First-principles data

Task: estimate the r2SCAN result for Mg3IrGa (Pmmn).
Answer: Ir–Ga nearest-neighbor distance 2.47 angstrom and Mg–Ir nearest-neighbor distance 2.60 angstrom